Simulation summary

When Ba3Sc2O7 (#139) is calculated with derived from the RPA on formation and cohesion (on r2SCAN's orbitals), the formation energy per O atom by the RPA is -5.21 eV.
When CaGe2O5 (#2) is calculated with derived from the RPA on formation and cohesion (on r2SCAN's orbitals), the formation energy per O atom by the RPA is -3.75 eV.